First-principles data

Task: estimate the r2SCAN result for Sc3Sn4B in P2/c.
Answer: magnetic moment 0.00 μ_B/atom

Task: estimate the r2SCAN+rVV10 result for Ni2O(SO4)2·9H2O in P1 (remark: the magnetic order is undecided).
Answer: magnetic moment 0.07 μ_B/atom

Task: estimate the r2SCAN result for LaPdBi in P63mc.
Answer: magnetic moment 0.00 μ_B/atom

Q: What does r2SCAN give for Ta2FeB2 in P4/mbm?
A: The magnetic moment is 0.00 μ_B/atom.

Q: What does r2SCAN give for Ca2AlVO6 in P21?
A: The magnetic moment is 0.00 μ_B/atom.

Task: estimate the r2SCAN result for ZrMo2O5 in Cmcm.
Answer: magnetic moment 0.00 μ_B/atom

Q: What does r2SCAN+U give for iron(III) fluoride (FeF3) in P63/mmc?
A: The magnetic moment is 0.00 μ_B/atom.

Q: What does r2SCAN+rVV10 give for tin sesquiselenide (Sn2Se3) in R-3m?
A: The magnetic moment is 0.00 μ_B/atom.

Q: What does r2SCAN give for MnScInAlO6 in P3m1 (remark: the magnetic order is undecided)?
A: The magnetic moment is 0.00 μ_B/atom.

Task: estimate the r2SCAN+rVV10 result for HgAlSiSb3 in Pm.
Answer: magnetic moment 0.00 μ_B/atom

Task: estimate the r2SCAN+rVV10 result for CuInXeBr4 in R-3m.
Answer: magnetic moment 0.00 μ_B/atom

Q: What does r2SCAN give for V4Co2AlB12 in Immm?
A: The magnetic moment is 0.00 μ_B/atom.

Task: estimate the r2SCAN result for Th2ScP2ON in R3m.
Answer: magnetic moment 0.00 μ_B/atom

Task: estimate the r2SCAN+rVV10 result for CuNiCoSnS4 in P1.
Answer: magnetic moment 0.00 μ_B/atom

Task: estimate the r2SCAN result for Nd2EuVSe6 in Pnn2 (remark: 4f moments left out; the magnetic order is undecided).
Answer: magnetic moment 0.42 μ_B/atom

Q: What does r2SCAN give for Cu2Ga5O2N in R3m?
A: The magnetic moment is 0.00 μ_B/atom.

Task: estimate the r2SCAN+rVV10 result for ScGa2 in P6/mmm.
Answer: magnetic moment 0.00 μ_B/atom

Task: estimate the r2SCAN+U result for Cu2MgMn3O8 in P4332.
Answer: magnetic moment 0.64 μ_B/atom
In the lab, CuMg0.5Mn1.5O4 (alloy, spinel, Fd-3m) shows a saturation moment per atom of 0.399 μB (4.2 K, treated at 900 C in O2, furnace cooled).

Q: What does r2SCAN+U give for Ni2IrO5 in P21/c (remark: the magnetic order is undecided)?
A: The magnetic moment is 0.20 μ_B/atom.

Q: What does r2SCAN give for SrInGaO4 in P-1?
A: The magnetic moment is 0.00 μ_B/atom.

Task: estimate the HSE06 result for In2MoO5 in C2/c.
Answer: magnetic moment 0.00 μ_B/atom

Task: estimate the r2SCAN result for NiSi9 in P63/mmc.
Answer: magnetic moment 0.00 μ_B/atom

Q: What does r2SCAN+U give for β-vanadium pentoxide in P21/m?
A: The magnetic moment is 0.00 μ_B/atom.

Q: What does r2SCAN+rVV10 give for ScIn3S6 in Pm?
A: The magnetic moment is 0.00 μ_B/atom.